DFT results

## CuPt-ordered Ga2AsSb (space group R3m), (11-20) surface, 8.5 Å film
PBE results
surface energy: 0.44 J/m²

## orthorhombic TaW$_3$Mo (space group Fmm2), (0 1 0) slab, d$_{slab}$ = 4.5 Å
PBEsol results
surface energy: 3.23 J/m²

## tetragonal TiMoFe$_2$ (space group P4/mmm), (1 1 0) slab, d$_{slab}$ = 8.3 Å
PBE results
surface energy: 2.38 J/m²

## orthorhombic SnSeS (space group Imma), (1 1 0) slab, d$_{slab}$ = 13.5 Å
PBE+D3(BJ) results
remark: doubtful: it includes the strain energy of another functional's geometry
surface energy: 0.46 J/m²

## orthorhombic RuRhCoAl$_3$ (space group Amm2), (0 1 0) slab, d$_{slab}$ = 4.1 Å
PBE results
remark: doubtful: it includes the strain energy of another functional's geometry
surface energy: 2.40 J/m²

## tetragonal MnSi$_2$ (manganese disilicide) (space group I4/mcm), (1 0 1) slab, d$_{slab}$ = 7.2 Å
PW91 results
remark: doubtful: it includes the strain energy of another functional's geometry
surface energy: 1.61 J/m²

## rhombohedral ordered Hf$_{0.5}$Zr$_{0.5}$C (space group R$\bar{3}$m), (10$\bar{1}$0) slab, d$_{slab}$ = 4.7 Å
PBE results
remark: doubtful: it includes the strain energy of another functional's geometry
surface energy: 4.05 J/m²

## monoclinic InGaO3 (space group C2/m), (100) surface, 12.7 Å film
PBEsol results
surface energy: 0.50 J/m²

## 3R-LaCuO$_2$, (11$\bar{2}$0) slab, d$_{slab}$ = 7.6 Å
PBE results
remark: doubtful: it includes the strain energy of another functional's geometry
surface energy: 0.69 J/m²

## LiCuPb (space group P63/mmc), (11-20) surface, 7.0 Å film
r²SCAN results
remark: doubtful: it includes the strain energy of another functional's geometry
surface energy: 0.76 J/m²

## chalcopyrite copper aluminium disulphide (space group I$\bar{4}$2d), (1 1 0) slab, d$_{slab}$ = 5.6 Å
r²SCAN results
surface energy: 0.61 J/m²

## HfWN2 (space group P-6m2), (11-20) surface, 4.4 Å film
PBEsol results
surface energy: 2.82 J/m²

## β-potassium bismuth disulfide, (10$\bar{1}$0) slab, d$_{slab}$ = 10.8 Å
PET-OMat-S (machine-learned potential) results
surface energy: 0.53 J/m²

## wurtzite aluminum monophosphide, (10$\bar{1}$0) slab, d$_{slab}$ = 6.7 Å
LAK results
remark: doubtful: it includes the strain energy of another functional's geometry
surface energy: 0.95 J/m²

## monoclinic PdNi$_5$Al$_6$ (space group C2/m), (0 0 1) slab, d$_{slab}$ = 18.4 Å
MACE-MPA-0 (machine-learned potential) results
surface energy: 1.53 J/m²

## tetragonal TiNbO$_4$ (space group I$\bar{4}$m2), (1 0 0) slab, d$_{slab}$ = 3.9 Å
BLYP results
remark: doubtful: it includes the strain energy of another functional's geometry
surface energy: 0.45 J/m²

## fcc gold, (1 1 1) slab, d$_{slab}$ = 7.1 Å
EAM (force field) results
surface energy: 0.79 J/m²
expt.: Au (Fm-3m): mean surface energy = 1.37 J/m²

## PtVSi (space group P63/mmc), (10-10) surface, 14.6 Å film
MACE-MPA-0 (machine-learned potential) results
surface energy: 1.61 J/m²

## orthorhombic Pt$_3$NiS$_4$ (space group Pmmm), (1 1 0) slab, d$_{slab}$ = 12.0 Å
SevenNet-0 (machine-learned potential) results
surface energy: 0.43 J/m²

## orthorhombic TaMo$_4$ (space group Fmmm), (0 1 0) slab, d$_{slab}$ = 6.7 Å
EAM (force field) results
surface energy: 2.14 J/m²

## orthorhombic Ta$_2$VC$_3$ (space group Immm), (0 1 0) slab, d$_{slab}$ = 6.5 Å
PBEsol results
surface energy: 1.69 J/m²

## Pt2GeSi (space group P21/m), (010) surface, 7.3 Å film
PET-OMat-S (machine-learned potential) results
surface energy: 1.15 J/m²

## rock-salt lead monoselenide, (1 1 0) slab, d$_{slab}$ = 10.8 Å
PET-MAD-S 1.6 (machine-learned potential) results
surface energy: 0.48 J/m²

## MgTiNi2Bi2 (space group R3m), (11-20) surface, 4.3 Å film
PBEsol results
surface energy: 1.11 J/m²

## fcc copper, (0 0 1) slab, d$_{slab}$ = 14.5 Å
PBE results
surface energy: 1.42 J/m²
expt.: Cu (Fm-3m): mean surface energy = 1.7 J/m² (approximate, solid-vapour)

## cubic EuF$_2$ (europous fluoride) (space group Fm$\bar{3}$m), (1 1 1) slab, d$_{slab}$ = 10.0 Å
PBEsol results
surface energy: 0.37 J/m²

## monoclinic PbSbS$_2$Br (space group C2/m), (1 0 0) slab, d$_{slab}$ = 13.7 Å
r²SCAN results
surface energy: 0.14 J/m²

## rhombohedral ordered GaP$_{0.25}$As$_{0.75}$ (space group R3m), (11$\bar{2}$0) slab, d$_{slab}$ = 4.0 Å
SevenNet-l3i5 (machine-learned potential) results
surface energy: 0.48 J/m²

## orthorhombic BaSi (barium monosilicide) (space group Cmcm), (1 0 0) slab, d$_{slab}$ = 10.1 Å
PBE results
surface energy: 0.74 J/m²

## trigonal AlBN$_2$ (space group P3m1), (11$\bar{2}$0) slab, d$_{slab}$ = 8.6 Å
PBEsol+D3(BJ) results
remark: doubtful: it includes the strain energy of another functional's geometry
surface energy: 1.45 J/m²

## rhombohedral Li$_2$CdZnP$_2$ (space group R3m), (11$\bar{2}$0) slab, d$_{slab}$ = 6.3 Å
WC results
surface energy: 0.74 J/m²

## wurtzite indium monophosphide (space group P6$_3$mc), (11$\bar{2}$0) slab, d$_{slab}$ = 4.2 Å
r²SCAN results
surface energy: 0.55 J/m²
expt.: InP (F-43m): surface energy = 0.86 J/m² ((110) face, fracture surface energy)